Computed values

1. orthorhombic GeSiO4 (No. 65): G0W0 with spin-orbit coupling theoretical band-gap energy 6.34 eV
2. orthorhombic ZnSb2 (No. 33): HSE06 theoretical band-gap energy 1.22 eV